{"compound": "VPd2", "space_group": "Immm", "method": "WC", "N(E) within ~0.2 eV of E_F [states/eV per atom]": 0.820, "mean Fermi velocity ⟨v_F⟩ [10⁵ m/s]": 4.055}
{"compound": "W2PdB2", "space_group": "Immm", "system": "on the lattice of W2CoB2", "method": "DFT-LDA", "N(E) within ~0.2 eV of E_F [states/eV per atom]": 0.304}
{"compound": "B1 Ca1 N1 Ni1", "space_group": "P4/nmm, #129", "method": "r2SCAN meta-GGA", "N(E) within ~0.2 eV of E_F [states/eV per atom]": 0.134}
{"compound": "WRu2Pt", "space_group": "Fm-3m", "method": "DFT (PBE)", "N(E) within ~0.2 eV of E_F [states/eV per atom]": 1.079, "mean Fermi velocity ⟨v_F⟩ [10⁵ m/s]": 3.679}